Calculated properties

Within r²SCAN, RhRu3 (space group I4/mmm, no. 139) is found to have a total magnetic moment per atom of 0.0 μB/atom.
Cu3ZnO4 (space group P-43n) was studied in r²SCAN, where its mean atomic volume equals 10 Å3/atom.
Within r²SCAN+U, RuInNi2O6 (space group R3, no. 146) is found to have an energy gain ΔE of the spin-spiral (SS) state vs. the lowest collinear state of 0.0 meV per magnetic atom, a turn angle per unit length of the magnetic spiral of 0 ° per nm and a canting angle from collinear alignment of the spin spiral's closest spins that rotate relative to each other of 0.00 deg.
CrRuSbO7 (space group P21) was studied in r²SCAN+U+rVV10, where its formation energy per atom equals -1.5 eV/atom.
Within r²SCAN, CaFeCuAs2 (space group P3m1) is found to have a noncollinear stabilization energy relative to the most stable collinear configuration of 26.9 meV per magnetic atom, a frozen-geometry noncollinear (NCL) energy gain of 34.5 meV per magnetic atom, a stabilisation energy of non-coplanar magnetic order with respect to the lowest-energy planar or collinear order of 0.0 meV per magnetic atom, an energy lowering from the trial's own spin structure to the most stable one found, whether collinear or non-collinear of 26.9 meV per magnetic atom, an angle between the closest noncollinear magnetic moments of 120 deg and a net magnetization per magnetic atom after relaxation of the spin directions of 0.00 μB.
Within r²SCAN+rVV10, TaGaCoS5 (space group P-3m1, no. 164) is found to have a mass per unit volume of 5.39 g/cm3, an E_hull (compound itself excluded from the hull) of 55 meV per atom, a cohesive energy per atom of 4.80 eV/atom and a total density of states (TDOS) at E_F of 0.30 per eV per atom.
Within r²SCAN, ScSiBO5 (space group P21/c, no. 14) is found to have a total magnetic moment per atom of 0.0 μB/atom.
Within r²SCAN+rVV10, NiTi2Te5 (space group Pm) is found to have a mean atomic volume of 26 Å3/atom.
Within HSE, Y3GeO7 (space group C2221, no. 20) is found to have a computed bandgap energy of 1.6 eV.
Within HSE06, with r²SCAN's spin-orbit correction, Pt2K2Rb7C4I5 (space group C2/m, no. 12) (light: sun, lifetime: 1, gap: HSE06, bands: semilocal) is found to have a computed band-gap energy (E_g) in the PV cell of 1.55 eV.
ThMnAsN (space group P4/nmm) was studied in r²SCAN, where its total magnetic moment per atom equals 0.0 μB/atom.
Fe3NaO5 (space group F23, no. 196) was studied in r²SCAN+U, where its mean atomic volume equals 14 Å3/atom.